Computed values

crystal	space group	case	functional	result
Sr2HfGeO6	I4/m	(001) surface	r²SCAN	surface energy 1.29 J/m2
LaHf3N4	P63/mmc	-	r²SCAN	volume 12.9 Å³/atom
Fe12SiO4(PO4)7	P1	-	r2SCAN+U	shear modulus 44 GPa; Young's modulus 115 GPa
Cs4Ga2(NH2)(OH)2F7	P1	-	HSE06	net moment 0.00 μB/atom
TaS	P4/nmm	(112) surface	r2SCAN+rVV10	surface energy 0.60 J/m2
Zr2Nb2C3As	R-3m	-	r²SCAN	surface energy of the lowest termination of the easiest face at the C-rich limit 1.45 J/m²; work function of the lowest termination of the easiest face at the C-rich limit 5.53 eV
Ra3Pb6Te2Se7	P-31m	(10-12) surface	r2SCAN+rVV10	surface energy 0.46 J/m2
InGa3Se5	P3m1	-	r2SCAN+rVV10	volume 25.1 Å³/atom
ZrIr	Pnma	-	r²SCAN	bulk modulus 187 GPa
antiperovskite Fe3RhN	-	-	r²SCAN	volume 11.3 Å³/atom
Ba3MoN4	Pbca	-	r²SCAN	volume 21.5 Å³/atom
indium monoselenide	C2/m	-	r2SCAN+rVV10	shear modulus 14 GPa; Young's modulus 36 GPa